Crystal	Symmetry	System	Theory	Remark	Result
free-standing (100) film of 5 cation layers cut from body-centred tetragonal (P42/mnm) ZnO	-	indexed on a 5.5 × 5.5 × 3.3 Å cell, bare	r2SCAN+rVV10	not checked against measurements; the k-mesh can miss a band edge	electron affinity E_vac − EC (bulk EC, avg. of both faces) 4.91 eV
w-Zn0.67Mg0.33O with 8.33% In and 4.17% compensating vacancies on the cation sublattice	-	stress-free, one quasi-random Zn26Mg16In4O48 cell	PBEsol	the same calculation in r2SCAN+rVV10 missed its lab check	ε∞,⊥ 4.15; ε∞,∥ 4.26
zinc-blende gallium arsenide	-	C_Ga defect	DD-RSH-CAM	this method missed its lab check on levels	FWHM at 300 K of the luminescence from hole capture by a centre of charge 0 0.24 eV
the aqueous cleavage of the Si-O bond of Si(OH)3-OGa(OH)2(H2O) (a cluster model of a silicate of Ga) by HF with H3O⁺	-	3 further explicit waters, etchant at 1 mol/L, its parts already together, associative path	r2SCAN-D4/SMD//B3LYP-D4	this method missed its lab check; the metal has fewer neighbors than in many solids, so may react far more easily than its film; the metal may hold too few waters; forms with a further bridge, which can be much lower, were left out	overall free-energy barrier ΔG‡ (25 °C, largest climb from the reactants or any earlier minimum) 51.7 kJ mol⁻¹; log10 of the pseudo-first-order Eyring rate constant per bond in s⁻¹ at 25 °C and 1 mol/L preassociated etchant 3.7
the gas-phase dissociation SiCl4(NHMe2)⁺ (in loosely held pieces) → SiCl3(NHMe2) + Cl⁺	-	-	ωB97M-V//ωB97X-D3(BJ)	not checked against measurements	dissociation energy D_0 9.21 eV
native molybdenum oxide, modeled as amorphous MoO3 with 4.1 OH groups per nm², compared with amorphous SiO2 with 4.1 OH groups per nm²	-	initial uptake of HfCl4 after the inhibitor 3-hexyne (100 Pa; a layer with a one-molecule gap in each cell wherever it stays), precursor at 10 Pa	transition-state theory on rev-vdW-DF2//r2SCAN+rVV10 (no better than guessing on published processes)	this method missed its lab check on sticking probabilities; first steps on ideal surfaces, not a film's selectivity; one patch of a glass that a learned potential made; the slab has a lower form; this approach missed its lab check on selectivity; uptake on oxidised Mo is rough	log10 of the uptake rate on oxidised Mo over that on SiO2 at 150 °C -0.1; log10 of the uptake rate on oxidised Mo over that on SiO2 at 250 °C 0.0; log10 of the uptake rate on oxidised Mo over that on SiO2 at 350 °C 0.2
pair of neutral S and Sr atoms in vacuum	-	lowest electronic state found, relative to the separate atoms	scalar-relativistic PBE0	not checked against measurements	interatomic potential at 0.5 Å 1191.4 eV; interatomic potential at 0.6 Å 675.2 eV; interatomic potential at 0.7 Å 420.0 eV; interatomic potential at 0.8 Å 276.3 eV; interatomic potential at 0.9 Å 184.7 eV; interatomic potential at 1 Å 122.9 eV
BN	F-43m	vanadium (V, which isn't a vacancy) on B's site, in its lowest form at each charge	HSE06	not checked against measurements	CTL (+1/0) referenced to the valence band edge, cell volume changed hydrostatically by -1.5% 1.952 eV; CTL (+1/0) referenced to the valence band edge, cell volume changed hydrostatically by +1.5% 1.893 eV; (+1/0) transition level above the valence band maximum under -2% biaxial (001) in-plane strain, for the lowest-energy orientation 1.971 eV; (+1/0) transition level above the valence band maximum under +2% biaxial (001) in-plane strain, for the lowest-energy orientation 1.732 eV; Fermi level above EV at which the stable charge state changes between +1 and 0, for the lowest-energy defect orientation at -1% strain under uniaxial stress along [110] 1.908 eV; Fermi level above EV at which the stable charge state changes between +1 and 0, for the lowest-energy defect orientation at +1% strain under uniaxial stress along [110] 1.872 eV
gas-phase dissociative ionization e⁻ + AlMe3(OH2) → AlMe2(OH2) + CH3⁺ + 2 e⁻	-	-	CCSD(T)//ωB97X-D3(BJ)	not checked against measurements	minimum energy thermochemically required for the reaction at 0 K 13.48 eV
copper dialuminide (CuAl2)	I4/mcm, tetragonal	O_i diffusion, in the fastest direction, along [001]	r2SCAN + harmonic transition-state theory	not checked against measurements	log10 diffusivity (m²/s, T = 100 °C) -24.6; log10 diffusivity (m²/s, T = 400 °C) -16.3; log10 diffusivity (m²/s, T = 800 °C) -12.5; Arrhenius activation energy Ea of diffusion at 400 °C 1.38 eV; common logarithm of the diffusion frequency factor D₀ in m²/s at 400 °C -6.0
bimolecular gas-phase exchange Zn(C2H5)2 + Al(CH3)3 → Zn(C2H5)(CH3) + Al(C2H5)(CH3)2	-	-	ωB97X-D3(BJ)	-	distance between the Zn and C atoms of the reacting bond in the first reactant 1.96 Å; Mayer bond order in reactant 1 of the Zn–C bond involved in the reaction 0.97; Hirshfeld stockholder charge of the first reactant's zinc atom 0.48 e; Al–C interatomic distance for the bond undergoing reaction in the second reactant 1.96 Å; Mayer bond order in reactant 2 of the Al–C bond involved in the reaction 1.05; Hirshfeld atomic charge q(Al) in the second reactant 0.59 e
surface step MoCl4* + Si* ⟶ MoCl3* + SiCl* on Mo3Si(110) terminated by Si	-	-	r2SCAN+rVV10//rev-vdW-DF2	the same calculation in rev-vdW-DF2 missed its lab check	E_act vs. separately adsorbed reactants 0.62 eV
formation of the COBr⁺/Br⁻ ion pair in electron collisions with free COBr2 molecules	-	-	PBE0-D3(BJ)//ωB97X-D3(BJ)	not checked against measurements	minimum energy thermochemically required for the reaction at 0 K 7.60 eV
pair of neutral Sr and Au atoms in vacuum	-	lowest electronic state found, relative to the separate atoms	scalar-relativistic Hartree-Fock	not checked against measurements	interatomic potential at 1.4 Å 45.36 eV; interatomic potential at 1.5 Å 30.38 eV; interatomic potential at 1.6 Å 20.44 eV; interatomic potential at 1.8 Å 9.314 eV; interatomic potential at 2 Å 4.008 eV; interatomic potential at 2.2 Å 1.293 eV
conversion of adsorbed Mo(C2H5)Cl4 and adsorbed hydrogen into adsorbed MoCl4 and adsorbed C2H6 on Mo(110)	-	-	harmonic transition-state theory on optB88-vdW//rev-vdW-DF2	the same calculation in rev-vdW-DF2 missed its lab check on barriers; only an estimate, as no saddle converged; a reactant or product has no intact minimum; further bonds break past the saddle	common logarithm of the rate constant of the back reaction in s⁻¹ per site, at 300 °C and unit coverages -5.0
gas-phase dissociation ZnH(NMe2) → Zn(NMe2) + H	-	-	B2GP-PLYP-D3(BJ)//ωB97X-D3(BJ)	not checked against measurements	D_0 3.39 eV
adlayer of NiCp on Ni/Si-terminated NiSi(010) (axes b < a < c)	-	1.16 nm² cell	RPBE//rev-vdW-DF2	not checked against measurements; a forced packing, past saturation	E_f per adsorbate at 4.3 nm⁻² (average, referenced to Ni(s), CH4(g) and H2(g)) 6.83 eV
F-doped rutile TiO2 with 4 F replacing O and 1 Ti vacancy per 16 formula units	-	lowest arrangement found, stress-free, space group P1, the ideal rutile cell's axes a ≤ b	r2SCAN+rVV10	not checked against measurements; the cell is polar, so this may be a frozen ferroelectric's response; undoped rutile TiO2 comes out much too soft; includes local shifts around the defects	ionic contribution to the polarization based on formal charges 7.6 μC cm⁻²
gaseous IrCp(CO)	-	name: carbonyl(cyclopentadienyl)iridium	binary-encounter-Bethe (BEB) theory on Hartree-Fock orbitals with an ωB97M-V threshold	not checked against measurements; Hartree-Fock's electronic state may differ from DFT's; a ground state's spin is unsure	total electron-impact ionization cross section at the peak 18.7 Å²; electron kinetic energy at the ionisation cross-section peak (E_peak) 78 eV
Sc,F-codoped polar orthorhombic Hf0.5Zr0.5O2 (Pca2₁) with Sc on 6.25% of cation sites and F on 3.12% of anion sites	-	stress-free, one quasi-random Hf15Zr15Sc2O62F2 cell	HSE06 on r2SCAN+rVV10 geometries	not checked against measurements	calculated bandgap (counting any defect levels) 5.69 eV
clean (100) surface of silicon with p(2×2) ordering of buckled dimers	-	N atom (bonded to 2 C, and to Si of the surface) of intact adsorbed pyridine, coverage 0.85 per nm²	r2SCAN ΔSCF on r2SCAN+rVV10 geometries	not checked against measurements; less sure, as electrons probably drifted into a level that the hole pulls down	core-level N 1s binding-energy shift (relative to N bonded to 2 C in gaseous pyridine) 0.82 eV; final-state (screening) part of the N 1s shift (relative to N bonded to 2 C in gaseous pyridine) -2.75 eV
GaAs (F-43m) with C on 1.56% of the As sites (3.4×10²⁰ cm⁻³)	-	periodic array of neutral dopants, at the undoped r2SCAN lattice	r2SCAN	not checked against measurements	Δ(E_VBM − EF) on switching on spin-orbit coupling for the pristine host in the rigid-band approximation (RBA) at the same p-type carrier density 0.086 eV
the reaction CH3OH* → CH3O* + H* on Si-terminated PtSi(011) (axes b < a < c)	-	-	r2SCAN+rVV10//rev-vdW-DF2	not checked against measurements	ΔE_rxn (species adsorbed separately) -1.65 eV
the gas-phase dissociation SiF2(NMe2)⁺ → SiF(NMe2)⁺ + F	-	-	ωB97M-V//ωB97X-D3(BJ)	not checked against measurements	dissociation energy D_0 6.26 eV
t-ZrO2 (space group P42/nmc) with 6.25% Sn on cation sites and 1.56% uncompensated V_O per O site	-	stress-free, one quasi-random Zr30Sn2O63 cell	HSE06 on r2SCAN+rVV10 geometries	the same calculation in r2SCAN+rVV10 missed its lab check	relative energy with respect to the ferroelectric Pca2_1 phase 17.2 meV per formula unit
transition state in the aqueous cleavage of the Ge-H bond of GeH2(GeH3)-H (a cluster model of germanium) by HF2⁻	-	3 further explicit waters, etchant at 1 mol/L, direct path with no adduct; at this point: Ge-F forms, Ge-H breaks and H transfer	ωB97M-V/SMD//B3LYP-D4	-	Ge-H WBO (bond to leaving group) 0.33; IAO charge on the central Ge atom 0.58 e; IAO charge on the leaving H -0.25 e; Wiberg index for the partially formed Ge-F bond 0.37
GaNiHf	P-62m, hexagonal	r2SCAN structure	LAK + Boltzmann transport with a constant mean free path	the same calculation in r2SCAN missed its lab check; may not be converged; so anisotropic that a polycrystal's value can lie far from the mean; numerically unsure, as it hardly conducts in one direction	single-band carrier concentration at 295 K from the absolute value of the mean RH 0.198 ×10²² cm⁻³
the reaction SiH2Br2* → SiH2Br* + Br* on Si-terminated hexagonal MoSi2(10-11)	-	-	harmonic transition-state theory on r2SCAN+rVV10//rev-vdW-DF2	the same calculation in rev-vdW-DF2 missed its lab check on barriers; the surface itself rearranges; the saddle is mainly another motion than the bond's breaking; further bonds break past the saddle	common logarithm of the rate constant of the back reaction in s⁻¹ per site, at 300 °C and unit coverages 0.6
a-SiC:H (42 at.% H, Si40C44H60)	-	one Ar atom, at one cell's bottleneck, centred 1.6 Å from the nearest atom of the undisturbed glass, closest contact Ar to H 2.02 Å	rev-vdW-DF2 on r2SCAN+rVV10 geometries	not checked against measurements; the glass is a bond-switching model	permeation activation energy EP (maximum along the most favorable pathway through the glass, measured from the free gas) 1.45 eV; diffusion energy barrier ΔE_diff (top of the easiest pathway through the glass, with the lowest-energy site as zero) 1.33 eV
gas-phase dissociative ionization e⁻ + MoO(Me-amd) → Mo(Me-amd) + O⁺ + 2 e⁻	-	Me-amd: N,N'-dimethylacetamidinato	PBE0-D3(BJ)//ωB97X-D3(BJ)	not checked against measurements	minimum energy thermochemically required for the reaction at 0 K 20.80 eV
fifth transition state in the aqueous cleavage of the Si-N bond of Si(NH2)3-NHSiH3 (a cluster model of silicon nitride) by H3PO4	-	3 further explicit waters, etchant at 1 mol/L, associative path; at this point: Si-N breaks	B3LYP-D4/C-PCM	-	d(Si–N) for the bond to the leaving group 2.838 Å; magnitude of the imaginary vibrational frequency 95 cm-1
the gas-phase dissociation MoO2Cl(NEt2) → MoO2(NEt2) + Cl	-	-	PBE0-D3(BJ)//ωB97X-D3(BJ)	not checked against measurements	D_0 4.35 eV